DFT results

TiSi2 [Cmcm], free-standing 1.36 nm diameter [100] nanowire, 36 atoms per repeat, as Ti12Si24 / RPBE on rescaled r²SCAN geometries (remark: not checked against measurements) / per-atom excess energy E_exc vs. bulk (0 K) 0.424 eV atom⁻¹ / excess energy per unit nominal surface area at 0 K 1.59 J/m^2
the transition state for diffusion of N into the Ru(10-11) surface, the most weakly bound atom of an adsorbed layer of 10.6 N atoms/nm² (7 per cell), with the others left on the surface, between its most stable site on the surface and that up to 2.15 Å deep / rev-vdW-DF2 (remark: the highest saddle may be that of a move along the surface) / wavenumber ν̃ of the lower of two localised N modes across the path in a static lattice 575 cm-1 / N vibrational frequency (higher of two transverse modes, frozen lattice) 641 cm-1
the aqueous cleavage of the Si-N bond of Si(NH2)2(OH)-N(SiH3)2 (a cluster model of silicon nitride) by HF with HCl, 3 further explicit waters, etchant at 1 mol/L, its parts already together, associative path / LC-ωPBE-D3(BJ)/SMD//B3LYP-D4 (remark: this method missed its lab check; the change with temperature is unreliable; probably overstates the barrier, as another protonated group would leave first; ωB97M-V's Si-N barriers are far below those from measured etch rates) / log₁₀(k_TST/s⁻¹) per bond (80 °C, [preassociated etchant] = 1 M) 4.6
a-InZnO (In:Zn = 1:5), Zn atom (with a share of the trapped electrons; neighbours O at 1.92 and 1.98 Å; nearest metal Zn at 2.49 Å; 3.0 Å from the defect) at interstitial H (charge -1; as a hydroxyl; nearest metals Zn at 2.4 Å, Zn at 2.4 Å, Zn at 2.4 Å, Zn at 2.6 Å and Zn at 2.7 Å) / r²SCAN ΔSCF (remark: not checked against measurements; a learned potential made the glass; metals trap two of the electrons, and in HSE06 such forms are almost never as stable as charge +1; includes a lasting rearrangement of the glass; without the cell's charged background, about 0.2 eV higher per unit of positive charge) / core-electron binding energy shift ΔCEBE of Zn 2p from the Zn mean in the defect-free film 0.73 eV